First-principles data

r2SCAN meta-GGA run on Ba6Hf3TaMoTcO18 (space group P4mm) finished: magnetization M = 0.0 μ_B/atom
r2SCAN meta-GGA run on Ba3Sb2P4 (space group P21/m) finished: magnetization M = 0.0 μ_B/atom
r2SCAN meta-GGA run on HfTiFe4 (space group F-43m) finished: magnetization M = 1.2 μ_B/atom
DFT (PBEsol) run on tetragonal Ba122 (space group I4/mmm) finished: magnetization M = 0.0 μ_B/atom
r2SCAN meta-GGA run on FeO2 (iron dioxide) (space group C2/m) (remark: the magnetic order is undecided) finished: magnetization M = 0.0 μ_B/atom
r²SCAN+rVV10 run on Au2RuTe3 (space group Pca21) finished: magnetization M = 0.0 μ_B/atom
r²SCAN+rVV10 run on ZrSeS (space group P2/m) finished: magnetization M = 0.0 μ_B/atom
r²SCAN+U run on CaZn3Fe8O16 (space group I-42d) finished: magnetization M = 0.0 μ_B/atom
r2SCAN meta-GGA run on AlTiTaN4 (space group P21/c) finished: magnetization M = 0.0 μ_B/atom
r2SCAN meta-GGA run on BaSiBi (space group P1) finished: magnetization M = 0.0 μ_B/atom
r2SCAN meta-GGA run on MnCoB (space group Pmma) finished: magnetization M = 1.3 μ_B/atom
r2SCAN meta-GGA run on RuNb3O10 (space group I4/mmm) finished: magnetization M = 0.0 μ_B/atom
r2SCAN meta-GGA run on Pa2CoAl3 (space group P63/mmc) finished: magnetization M = 0.0 μ_B/atom
r2SCAN meta-GGA run on La3Ag3Al2 (space group P21/m) (remark: the magnetic order is undecided) finished: magnetization M = 0.1 μ_B/atom
r2SCAN meta-GGA run on Zn3WO6 (space group C2/c) finished: magnetization M = 0.0 μ_B/atom
r²SCAN+rVV10 run on Ti3Cu3Sb4 (space group R3m) (remark: the magnetic order is undecided) finished: magnetization M = 0.1 μ_B/atom